Calculated properties

MoOBr₂ on the (111) surface of molybdenum; RPBE//rev-vdW-DF2 (remark: the same calculation in rev-vdW-DF2 missed its lab check on binding energies); harmonic free energy of adsorption at 10 Pa (200 °C) -3.51 eV; harmonic free energy of adsorption at 10 Pa (300 °C) -3.20 eV; harmonic free energy of adsorption at 10 Pa (400 °C) -2.90 eV